Calculations on the (Li<sub>i</sub> + Li<sub>Ga</sub>) complex in GaN (charge 0, spin 1/2, about Cs symmetry, nucleus: Li with 4 N at 1.85 to 2.29 Å, 1 Li at 2.03 Å and 3 Ga at 2.47 to 2.58 Å, part of the defect, 3.11 Å from the atom with the most spin) with hybrid DFT (HSE06) yield a principal ⁷Li hyperfine value (smallest in size) of 0.88 MHz, a principal ⁷Li hyperfine value (middle in size) of 1.52 MHz and a principal ⁷Li hyperfine value (largest in size) of 3.51 MHz.
Calculations on the (Li<sub>Zn</sub> + Cu<sub>Zn</sub>) complex in ZnO (charge -1, spin 1/2, about Cs symmetry, nucleus: Li with 4 O at 1.96 to 2.03 Å, part of the defect, 3.12 Å from the atom with the most spin) with hybrid DFT (HSE06) yield a principal ⁷Li hyperfine value (smallest in size) of -0.72 MHz, a principal ⁷Li hyperfine value (middle in size) of -1.25 MHz and a principal ⁷Li hyperfine value (largest in size) of 2.02 MHz.